DFT results

Task: estimate the r2SCAN+rVV10//rev-vdW-DF2 result for the reaction Ru(hfac)2(CO)2* → Ru(CF3C(O)CC(CF3)O)(hfac)(CO)2* + H* on Ru(0001) precovered with 3.8 CO per nm² (1.59 nm² cell, hfac: hexafluoroacetylacetonate) (remark: the same calculation in rev-vdW-DF2 missed its lab check on clean surfaces' barriers; the barrier may be too high, as the path starts above the reactants' lowest state; any barrier to entering the layer is left out).
Answer: TS energy vs. gas-phase reactant -2.94 eV

Task: estimate the r2SCAN+rVV10//rev-vdW-DF2 result for the reaction CH3CH2I* → CH3CHI* + H* on Ir(111) precovered with 2.9 PF3 per nm² (1.03 nm² cell) (remark: the same calculation in rev-vdW-DF2 missed its lab check on clean surfaces' barriers; any barrier to entering the layer is left out; further bonds break past the saddle).
Answer: TS energy vs. gas-phase reactant -0.48 eV

Q: What does RPBE//rev-vdW-DF2 give for the dissociation of adsorbed H2O2 into adsorbed OOH and H on O-precovered Mo(110) (10.7 O atoms per nm²) (supercell area of 1.12 nm²) (remark: the layer has a lower arrangement that the search missed; any barrier to entering the layer is left out; only an estimate, as no saddle converged)?
A: The TS energy vs. gas-phase reactant is 0.92 eV.